DFT results

[r2SCAN] Si (Fd-3m), S on Si's site at the Frank partial of interstitial type, Burgers vector 1/3⟨111⟩, line along ⟨110⟩, fault plane (111), core structure: 5/7 ring, with every atom fourfold, one defect per 15.4 Å of line (remark: this method missed its lab check): binding energy to the dislocation (positive if they attract, Fermi level at mid-gap, charge 0 at the core and +1 in the bulk) = 1.52 eV, binding energy to the dislocation (positive if they attract, charge +1) = 1.49 eV, binding energy to the dislocation (positive if they attract, charge 0) = 1.71 eV
[HSE06 on r2SCAN geometries] GaAs (F-43m), B on Ga's site at the As core of the perfect 60° dislocation, Burgers vector 1/2⟨110⟩, line along ⟨110⟩, glide plane (111), core structure: glide set, with a 5/7 ring and a single period, one defect per 16.0 Å of line (remark: the same calculation in r2SCAN missed its lab check in Si): binding energy to the dislocation (positive if they attract, charge 0) = 0.65 eV
[r2SCAN] SiC (P63mc), As on Si's site at the Si core of the basal 90° Shockley partial, 4H polytype, Burgers vector 1/3⟨1-100⟩, line along ⟨11-20⟩, glide plane (0001), core structure: glide set, with the double-period reconstruction, one defect per 12.3 Å of line (remark: this method missed its lab check in Si): binding energy to the dislocation (positive if they attract, charge +1) = 0.95 eV
[r2SCAN] AlN (P63mc), Ti on Al's site at the threading mixed (a+c) dislocation, Burgers vector 1/3⟨11-23⟩, line along [0001], glide plane (1-100), lowest core structure found, one defect per 10.0 Å of line (remark: this method missed its lab check in Si; may not be converged with the cell's size): binding energy to the dislocation (positive if they attract, Fermi level 0.9 eV above the valence band) = 1.07 eV, binding energy to the dislocation (positive if they attract, Fermi level 3.58 eV above the valence band) = 2.33 eV
[HSE06 on r2SCAN geometries] cubic germanium (Fd-3m), substitutional Cr on the Ge site at a perfect screw dislocation, Burgers vector 1/2⟨110⟩, line along ⟨110⟩, core structure: glide set, reconstructed with a double period, one defect per 16.1 Å of line (remark: the same calculation in r2SCAN missed its lab check in Si; an electronic state is unsure): binding energy to the dislocation (positive if they attract, Fermi level 0.17 eV above the valence band) = 1.16 eV, binding energy to the dislocation (positive if they attract, Fermi level 0.42 eV above the valence band) = 1.35 eV
[HSE06 on r2SCAN geometries] InP (F-43m), interstitial Li at the In core of the 90° Shockley partial, Burgers vector 1/6⟨112⟩, line along ⟨110⟩, glide plane (111), core structure: glide set, with the double-period reconstruction, one defect per 16.7 Å of line (remark: the same calculation in r2SCAN missed its lab check in Si; includes the potential of a charged line, which depends on the cell): binding energy to the dislocation (positive if they attract, Fermi level 0.82 eV above the valence band) = 0.37 eV, binding energy to the dislocation (positive if they attract, Fermi level 1.35 eV above the valence band) = 0.37 eV